Calculated properties

| compound | space group | system | theory | remark | result |
|---|---|---|---|---|---|
| reaction [MoO3(C2H4NO2)(H2O)]⁻ + C2H5NO2 ⇌ [MoO3(C2H4NO2)(C2H5NO2)]⁻ + H2O in aqueous solution | - | ligand, in any protonation state: glycinate | ωB97M-V/SMD//B3LYP-D4 with no outer waters | not checked against measurements, and ωB97M-V/SMD's mean absolute error on binding constants is 8.1 log units | log K at 25 °C 1.1; standard reaction free energy ΔG° at 25 °C -6.4 kJ/mol |
| monoclinic HfO2 | - | S dopant on an O site (S_{O}), oxygen site having 3 hafnium neighbours, mean distance 2.08 Å, excess of spin-up over spin-down worth 1 μB at charge +1 and 0 μB at charge 0 | DFT-r2SCAN | it has rearranged away from the named sites; one charge is never the lowest (negative U); such energies were too low in their lab check | vertical transition energy for radiative electron capture, initial charge state +1 2.48 eV; E_opt (vertical), electron photoionization to the conduction band from charge 0 4.57 eV |
| bare Cu(111) | - | reaction Ru(chd)(CO)3 → Ru(chd)(CO)2* + CO* (Ru(chd)(CO)3 = tricarbonyl(1,3-cyclohexadiene)ruthenium), 0.88 nm² cell | optB88-vdW//r2SCAN+rVV10 | not checked against measurements | energy change of reaction from isolated reactants to adsorbed products -1.22 eV |
| amorphous Ga-Zn mixed oxide with a molar Ga-to-Zn ratio of 1:1 | - | Zn atom (with a share of the trapped electrons; neighbours O at 1.92 and 1.93 Å; nearest metal Zn at 2.44 Å; 4.16 Å from the defect) at interstitial H (charge -1; as a hydroxyl; nearest metals Ga at 2.4 Å, Zn at 2.4 Å, Zn at 2.7 Å, Zn at 3.1 Å and Zn at 3.2 Å) | LAK on r2SCAN geometries | such values missed their lab check; a learned potential made the glass; metals trap two of the electrons, and in HSE06 such forms are almost never as stable as charge +1; includes a lasting rearrangement of the glass | ⁶⁷Zn NQCC (C_Q) 40.8 MHz; electric-field-gradient (EFG) asymmetry η 0.10 |
| the reaction N(CH3)2* → CH3NCH2* + H* on Si-terminated C49-TiSi2(021) (axes a < c < b) | - | - | r2SCAN+rVV10//rev-vdW-DF2 | the same calculation in rev-vdW-DF2 missed its lab check | forward activation barrier from the adsorbed reactant 1.45 eV |
| CO-adsorbed hydroxylated bixbyite Y2O3 (111) surface, 3.1 bridging OH groups/nm² | - | coverage 0.52 × 10¹⁴ cm⁻², molecular state | HSE06-D3//r2SCAN+rVV10 | not checked against measurements | E_ad (negative values indicate attraction to the surface) -0.39 eV |
| Hf0.5Zr0.5O2 + 6.25 at.% Al (cation basis), orthorhombic Pbca, antipolar, with 1.56% of O sites empty to balance the dopant charge | - | lattice-matched to the polar phase's (001) plane under -2% biaxial strain, own minimum-energy orientation, cation disorder from a single Hf15Zr15Al2O63 SQS | DFT-PBEsol | not checked against measurements | minimum pseudocubic lattice parameter 4.914 Å; b_pc (a_pc ≤ b_pc ≤ c_pc) 5.126 Å; largest pseudocubic lattice parameter 5.215 Å |
| isolated neutral Zr–Pb atom pair | - | lowest-lying state found, classical elastic scattering, repulsive part of the interaction, Zr initially at rest, vs. Pb lab kinetic energy | scalar-relativistic r2SCAN | not checked against measurements | −(1/N)(dE/dx)_n at E = 327 eV 801 eV Å²; −(1/N)(dE/dx)_n at E = 981 eV 1520 eV Å²; −(1/N)(dE/dx)_n at E = 3271 eV 2880 eV Å²; −(1/N)(dE/dx)_n at E = 9814 eV 4770 eV Å² |
| amorphous multicomponent oxide with In, Ga and Zn cations in a mole ratio of 2:3:1 | - | In atom (neighbours O at 2.11, 2.12, 2.14, 2.17 and 2.27 Å; nearest metal Ga at 3.04 Å; 2.3 Å from the defect) at an O vacancy (charge +1; the missing O was bonded to 1 In, 2 Ga and 1 Zn; nearest metals Ga at 1.8 Å, Ga at 2.3 Å, In at 2.3 Å, Zn at 2.8 Å and Ga at 3.4 Å) | LAK on r2SCAN geometries | not checked against measurements; a learned potential made the glass; the isotropic part lacks core polarization; this form is never the stable one in HSE06 | isotropic part of the ¹¹⁵In hyperfine tensor 580 MHz; ¹¹⁵In hyperfine coupling tensor principal component (smallest in magnitude) 542 MHz; principal ¹¹⁵In hyperfine coupling constant of intermediate magnitude 543 MHz; principal value of A(¹¹⁵In) with the largest magnitude 655 MHz |
| Sn-for-Si substitution at the (110) twin interface in MnP-type NiSi | - | solute concentration at the boundary of 1 atom/0.68 nm² | DFT-r2SCAN | not checked against measurements; the fracture surfaces are metastable | change in ideal work of separation per segregant atom, Rice-Wang thermodynamic model, segregant remaining at its as-fractured site (negative if embrittling) -1.39 eV; solute-induced change in work of separation, without solute migration to a more stable surface site -0.33 J/m²; surface binding energy of the solute with respect to a substitutional site in bulk NiSi, solute left in place on cleavage, negative for binding -1.51 eV |
| SiHI2* → SiI2* + H* on the Si-terminated NiSi2(111) surface | - | - | rev-vdW-DF2 | this method missed its lab check; a reactant or product has no intact minimum | forward activation barrier from the adsorbed reactant 0.66 eV |
| ring opening of SiF2O(SiH2O), a cluster model of strained SiO2, by HF2⁻ in aqueous solution at the Si–O bond of SiF2-O | - | 3 additional explicit water molecules, 1 M etchant, associative mechanism | ωB97M-V/SMD//B3LYP-D4 | this method missed its lab check; no saddle was found, so a constrained structure stands in for it | electronic energy of TS1 (Si–O bond formation) relative to the isolated reactants -25.2 kJ/mol |
| TiSi | Pnma, orthorhombic | freestanding 0.45-nm-diameter nanowire oriented along the [010] direction, 4-atom Ti2Si2 repeat unit | DFT-r2SCAN | a lower magnetic state may have been missed; magnetic here, unlike the bulk, perhaps spuriously | electronic density of states at the Fermi energy, N(E_F) 0.567 states/(eV atom) |
| the reaction W(CH3)2(CH)* → W(CH3)2* + CH* on W(110) | - | - | r2SCAN+rVV10//rev-vdW-DF2 | the same calculation in rev-vdW-DF2 missed its lab check; the saddle has no imaginary mode on a rigid slab; the barrier may be too low, as DFT didn't follow the whole path | forward activation barrier from the adsorbed reactant 0.42 eV |
| dissociative electron attachment to gas-phase CoH2F yielding CoHF⁻ + H | - | - | ωB97M-V//ωB97X-D3(BJ) | not checked against measurements; a ground state's spin is unsure; a species has a lower, rearranged form | minimum energy thermochemically required for the reaction at 0 K -0.95 eV |
| gaseous FeI2(CO)4 | - | name: tetracarbonyldiiodoiron | binary-encounter-Bethe (BEB) theory on Hartree-Fock orbitals with an ωB97M-V threshold | not checked against measurements; Hartree-Fock's electronic state may differ from DFT's | electron-impact TICS at 10 eV 0.774 Å²; electron-impact TICS at 12 eV 2.81 Å²; electron-impact TICS at 15 eV 5.81 Å²; electron-impact TICS at 20 eV 9.65 Å²; electron-impact TICS at 30 eV 16.0 Å²; electron-impact TICS at 50 eV 21.2 Å² |
| surface reaction SiHF2* → SiHF* + F* on the Si-terminated MnP-type RhSi(011) surface (axes b < a < c) | - | - | rev-vdW-DF2 | this method missed its lab check | forward activation barrier from the adsorbed reactant 0.25 eV |
| MoZn7 | Fm-3m, cubic | r2SCAN-optimized geometry | LAK + Boltzmann transport with a constant relaxation time | the same calculation in r2SCAN missed its lab check on Hall coefficients for a constant mean free path | ordinary Hall coefficient R_0 in the weak-field limit at 295 K (negative for electron-like carriers) -5.32 ×10⁻¹⁰ m³/C |
| adsorbate-free Mo (110) facet | - | N atom (in C6H18HfN3; bonded to 2 C and Hf) of the adsorbed product of the step Hf(NMe2)4 → Hf(NMe2)3* + NMe2*, adsorbed at a surface density of 0.89 × 10¹⁴ per cm² | r2SCAN ΔSCF on r2SCAN+rVV10 geometries | its lab check passed, but had no case like this; the product may have lower forms; the hole is probably overscreened in this small cell; a charge-transfer final state, so the main line may lie higher | N 1s BE (vs. E_F, one-point calibration to experiment) 398.21 eV |
| amorphous InGaZnO4 (cooled at 3 K/ps) | - | Zn atom (bonded to 4 O at 1.97 to 2.05 Å), defect-free, quenched sample 3 | DFT-r2SCAN | such values missed their lab check; a learned potential made the glass | ⁶⁷Zn NQCC (C_Q) -17.2 MHz; electric-field-gradient (EFG) asymmetry η 0.71 |
| near-interface Si dangling bond with three Si back-bonds at Si2N2O/Si(001) | - | 1.0 Å into the Si from interface 2, total charge -1, reaction: Si-H + H in a bond of the channel → bare Si + H2 | DFT-r2SCAN | one path at one site in one model; the bonds that change differ from those named; the same calculation in HSE06 missed its lab check | E_a,fwd 1.95 eV |
| amorphous Al2O3 on an amorphous InGaZnO4 substrate | - | In atom (bonded to 5 O at 2.05 to 2.32 Å; 6.9 Å into the amorphous InGaZnO4 from the interface) in a stack | HSE06 ΔSCF | atoms' shifts narrowly missed their lab check; one small model of the interface | In 3d chemical shift from the average binding energy in the bulk-like region of the amorphous InGaZnO4 -0.03 eV |
| densified a-SiO2 | - | one H2 molecule, site of lowest insertion energy in one supercell, nearest atom of the unperturbed glass 2.76 Å from its center, tightest contact H–O 2.47 Å | r2SCAN on r2SCAN+rVV10 geometries | not checked against measurements; the glass is a bond-switching model | binding energy of the dissolved species in the host (free gas as zero, negative if bound) 0.01 eV |
| Ta2N | P-31m, trigonal | Ag_{i} migration | DFT-r2SCAN | - | net Bader charge of the Ag atom in the transition state -0.77 e; local magnetic moment on Ag in the transition state 0.0 Bohr magnetons; V_rel (saddle point) 19.2 Å3; shortest Ag–Ta separation in the transition-state geometry 2.31 Å; shortest Ag–N separation in the transition-state geometry 2.73 Å |
| gaseous triethoxoaluminium (Al(OEt)3) | - | Al atom (bonded to 3 O), in the isolated-molecule limit | PBEsol ΔSCF on r2SCAN+rVV10 geometries | its lab check passed, but lacked some of these elements | Al 2p3/2 core-level shift with respect to Al bound to 3 Cl atoms in gaseous AlCl3 -2.53 eV |
| Ti single atom on free-standing graphene with a V_C defect whose 3 nearest-neighbour atoms are substituted by N | - | - | HSE06+rVV10 on r2SCAN+rVV10 geometries | not checked against measurements; leaving the opening costs more | energy barrier for passing through the monolayer from the landing site 2.43 eV |
| gaseous In2Br6 in the saturated vapor over solid InBr3 | - | layered structure, space group C2/m, 2 formula units per primitive cell | rev-vdW-DF2 | this method missed its lab check on differences between like compounds; melting and decomposition are ignored; the volume may be wrong, to judge by measurements; this functional's sublimation energies depend on the pseudopotentials | vapor mole fraction y_i at P_sat = 1 Torr 0.29 |
| polar Pca2₁ phase of HfO2 with 6.25 cat.% Ti | - | (111) layer strained biaxially by -3%, random alloy modelled by a single Hf30Ti2O64 SQS, no domain walls, long axis as 1 and polarization direction as 3, fluorite taken as the nonpolar reference | DFT-r2SCAN | not checked against measurements | effective piezoelectric coefficient d33,f of a clamped film along the film normal -2.81 pm/V |
| SiH2I2/freestanding 1L-MoS2 with V_S in the top S plane at a concentration of 1 per 16 sites of that plane | - | coverage 0.72 × 10¹⁴ cm⁻², molecular state | RPBE-D3//r2SCAN+rVV10 | not checked against measurements | E_ad (negative values indicate attraction to the surface) -0.61 eV |
| TiN | Fm-3m | in uniaxial strain normal to (111), lateral lattice held | DFT-r2SCAN | not checked against measurements; in r2SCAN an instability sets in before the peak | theoretical strength in uniaxial strain, taken at the first true-stress peak 104.1 GPa; critical engineering strain ε_c at peak tensile stress 45 %; ideal strength divided by the uniaxial-strain modulus 0.192 |
| Ru in place of one Si atom 4.2 Å below the Si-terminated TaSi2(10-12) surface | - | - | rev-vdW-DF2 | this method missed its lab check on pure metals | substitutional formation energy E_form (Ru supplied by solid ruthenium, Si removed to solid silicon) 1.66 eV |
| CH3CH2CH2CH3 adsorbed on the Al-terminated Al3Ti(110) surface | - | - | r2SCAN+rVV10//rev-vdW-DF2 | the same calculation in rev-vdW-DF2 missed its lab check | adsorption energy, with more negative values meaning stronger binding -0.33 eV; formation energy (reference species: CH4(g), H2(g)) 1.88 eV |